Computed values

Crystal, Space group, System, Theory, E_vac − E_CBM [eV]
rhombohedral BaVF6(11-20) surface, R-3m, 11.1 Å thin film, HSE06, 5.27
rhombohedral LiSnAs(10-11) surface, R-3m, 14.4 Å thin film, PBEsol, 3.35